Simulation summary

Q: What does B3LYP-D4/C-PCM with no outer waters give for aqueous [Ru(C5H5N)(H2O)5]³⁺ (octahedral, doublet, ligand bound by 1 ring N; ligand, in any protonation state: pyridine)?
A: The bond distance between the ruthenium centre and the N donor in the ligand ring is 2.058 Å, the shortest bond distance between ruthenium and an aqua ligand is 2.029 Å and the longest Ru–water bond distance is 2.131 Å.

Task: estimate the B3LYP-D4/C-PCM with no outer waters result for the aqueous species Ru(C6H5N3)(OH)(H2O)4²⁺ (octahedral, doublet, ligand bound by 1 ring N, protonated at ring N; ligand, in any protonation state: benzotriazole).
Answer: bond distance between the ruthenium centre and the N donor in the ligand ring 2.027 Å, Ru–O distance to the hydroxido ligand 1.914 Å, shortest bond distance between ruthenium and an aqua ligand 2.063 Å and longest Ru–water bond distance 2.141 Å

Q: What does B3LYP-D4/C-PCM with no outer waters give for aqueous [Ru(C3H4N2)(H2O)5]²⁺ (octahedral, singlet, ligand bound by 1 ring N, protonated at ring N; ligand, in any protonation state: imidazole)?
A: The bond distance between the ruthenium centre and the N donor in the ligand ring is 2.039 Å, the shortest bond distance between ruthenium and an aqua ligand is 2.138 Å and the longest Ru–water bond distance is 2.187 Å.

Task: estimate the B3LYP-D4/C-PCM with no outer waters result for aqueous [Ru(C3H4N2)(OH)(H2O)4]²⁺ (octahedral, doublet, ligand bound by 1 ring N, protonated at ring N; ligand, in any protonation state: imidazole).
Answer: bond distance between the ruthenium centre and the N donor in the ligand ring 2.037 Å, Ru–O distance to the hydroxido ligand 1.915 Å, shortest bond distance between ruthenium and an aqua ligand 2.067 Å and longest Ru–water bond distance 2.154 Å